DFT results

Co1 Ge4 Ni1 Pd2 (#6), (001) plane strained biaxially by +2% | GGA-PBEsol | longest distance from Co to its first shell of neighbours: 2.981 Å | strain normal to the (001) plane: -2.229 %
MnCoPdNi (Pmmm), -1% biaxial strain in the (001) plane | GGA-PBEsol | longest distance from Co to its first shell of neighbours: 2.578 Å | strain normal to the (001) plane: 0.941 %
RuCo11 (Pmm2) | GGA-PBE | longest distance from Co to its first shell of neighbours: 2.548 Å
CoMoGe2 (P21), +2% uniaxial strain along [010] | GGA-PBEsol | longest distance from Co to its first shell of neighbours: 3.030 Å | mean transverse strain: -0.626 %
Co1 Mn1 Ni2 (#47), [001] axis strained uniaxially by -0.5% | GGA-PBEsol | longest distance from Co to its first shell of neighbours: 2.461 Å | mean transverse strain: 0.124 %
olivine lithium cobalt(II) phosphate, [010] axis strained uniaxially by +3% | GGA-PBE | longest distance from Co to its first shell of neighbours: 2.321 Å | mean transverse strain: -0.739 %
Co1 Fe4 (#69), [100] axis strained uniaxially by +1.5% | GGA-PBEsol | longest distance from Co to its first shell of neighbours: 2.423 Å | mean transverse strain: -0.526 %
Co6 Ni1 Ru1 (#6), [001] axis strained uniaxially by -2.25% | GGA-PBEsol | longest distance from Co to its first shell of neighbours: 2.543 Å | mean transverse strain: 0.492 %
Co2Pd3Ni3Ge8 (Pm), +0.8% biaxial strain in the (100) plane | GGA-PBE | longest distance from Co to its first shell of neighbours: 2.988 Å | strain normal to the (100) plane: -0.858 %
B2 Co1 Mn1 (#31), [100] axis strained uniaxially by -1% | GGA-PBEsol | longest distance from Co to its first shell of neighbours: 2.115 Å | mean transverse strain: 0.339 %
Co3 O6 Pd1 Pt2 (#12), under 4 GPa | r²SCAN | longest distance from Co to its first shell of neighbours: 1.891 Å | change in volume: -1.563 %
Co4 Hf1 Si4 Zr1 (#12), [100] axis strained uniaxially by -3% | GGA-PBEsol | longest distance from Co to its first shell of neighbours: 2.223 Å | mean transverse strain: 0.952 %